DFT results

| Crystal | Case | Functional | Remark | Net s spin on the atom (in its PAW sphere) [electrons] | Net p spin on the atom (in its PAW sphere) [electrons] | Net d spin on the atom (in its PAW sphere) [electrons] |
|---|---|---|---|---|---|---|
| non-crystalline In–Ga–Zn oxide with [In]:[Ga]:[Zn] = 1:4:1 | In atom (neighbours O at 2.11, 2.11, 2.17, 2.19, 2.26 and 2.57 Å; nearest metal Ga at 3.29 Å; 5.13 Å from the defect) at an O vacancy (charge +1; the missing O was bonded to 1 Ga and 2 Zn; nearest metals Ga at 1.8 Å, Zn at 2.0 Å, Zn at 2.3 Å, Ga at 3.2 Å and Ga at 3.5 Å) | HSE06 on r2SCAN geometries | a learned potential made the glass; this form is never the stable one in HSE06 | 0.003 | 0.002 | 0.000 |